| Compound | Symmetry | Functional | Result |
|---|---|---|---|
| MnBaF4 | No. 36 | revPBE | compression modulus 47 GPa |
| 1T-HfTe2 | - | BEEF-vdW | formation energy -0.80 eV/atom |